DFT results

We ran BLYP+D3(BJ) on a (100)-oriented surface of lithium calcium silicate in I-42m, no. 121 (film thickness 10.0 Å) and found that its CBM depth below vacuum is 2.61 eV.

When the (110) surface of Li2ClF in P4/mmm (7.1 Å film) is calculated with AM05, the CBM depth below vacuum is 0.49 eV.

We ran GGA-PBEsol on a (110)-oriented surface of YCaAsS in P4/mmm, no. 123 (film thickness 8.5 Å) and found that its CBM depth below vacuum is 3.62 eV.

When a 2D slab of SnHfS4 in C2/m, no. 12 (2-layer) is calculated with DFT-LDA, the CBM depth below vacuum is 6.52 eV.

When a (100)-oriented surface of polar orthorhombic hafnium oxide in Pca21, no. 29 (film thickness 5.3 Å) is calculated with GGA-PBE, the CBM depth below vacuum is 3.13 eV. When HfO2 (phase not stated) is measured, the electron affinity is 2.7 eV.

We ran DFT-LDA on a 2D slab of antimony selenide and found that its CBM depth below vacuum is 4.43 eV.

We ran RPBE on a 2D slab of SnHf2S6 and found that its CBM depth below vacuum is 5.26 eV.

When the (010) surface of CdHgZnTe3 in Imm2 (6.7 Å film) is calculated with HSE06@PBE, the CBM depth below vacuum is 3.61 eV.

We ran rev-vdW-DF2 on a sheet of GeSb2Se2Te2 in R3m (2 layers) (remark: doubtful) and found that its CBM depth below vacuum is 5.73 eV.

We ran HSEsol on a (111)-oriented surface of silicon (H-passivated thin film, t = 12.6 Å) and found that its CBM depth below vacuum is 3.60 eV.

We ran DFT-LDA on a 2D slab of ordered W0.5Mo0.5Se2 in Pmmn, no. 59 (1 monolayer) and found that its CBM depth below vacuum is 3.96 eV.

We ran WC on the (010) surface of Ga3AlN4 in Cm (6.4 Å film) and found that its CBM depth below vacuum is 3.87 eV.

When the (11-20) surface of In2CTe in R3m (6.0 Å film) is calculated with GGA-PBE, the CBM depth below vacuum is 4.35 eV.

When a (100)-oriented surface of cesium strontium bromide in Pnma, no. 62 (film thickness 16.8 Å) is calculated with PBE+D4, the CBM depth below vacuum is 2.43 eV.

We ran rVV10 on a neutral Te-site vacancy (VTe) (next to 2 Bi and 1 Sb) in a sheet of BiSbSeTe2 (20 atoms per supercell) (remark: doubtful) and found that its CBM depth below vacuum is 4.28 eV.

We ran GGA-PBE on a (100)-oriented surface of ZnAg2SiSe4 in I-4, no. 82 (film thickness 6.0 Å) and found that its CBM depth below vacuum is 4.03 eV.

We ran PBE+D3(BJ) on a 2D slab of MoSSe in P63mc, no. 186 (2-layer) (remark: doubtful) and found that its CBM depth below vacuum is 3.59 eV.

When a (11-20)-oriented surface of ordered MgS0.25Se0.75 in R3m, no. 160 (film thickness 10.3 Å) is calculated with SCAN, the CBM depth below vacuum is 2.98 eV.

We ran GGA-PBE on a 2D slab of SnTiS4 and found that its CBM depth below vacuum is 6.35 eV.

We ran RPBE on a (11-20)-oriented surface of Al2CaSi2 in P-3m1, no. 164 (film thickness 4.2 Å) and found that its CBM depth below vacuum is 3.56 eV.

When a (010)-oriented surface of SnTiO4 in Cmmm, no. 65 (film thickness 13.3 Å) is calculated with GGA-PBEsol, the CBM depth below vacuum is 5.49 eV.

When a (010)-oriented surface of α-vanadium pentoxide (film thickness 11.5 Å) is calculated with GGA-PBEsol, the CBM depth below vacuum is 5.47 eV. When V2O5 (Pmmn) is measured, the electron affinity is 6.46 eV.

When a sheet of GeSi3H (with F for the outermost H) is calculated with HSE06@PBE, the CBM depth below vacuum is 6.11 eV.

When a (11-20)-oriented surface of AlInSbAs in P3m1, no. 156 (film thickness 15.3 Å) is calculated with GGA-PBE, the CBM depth below vacuum is 4.28 eV.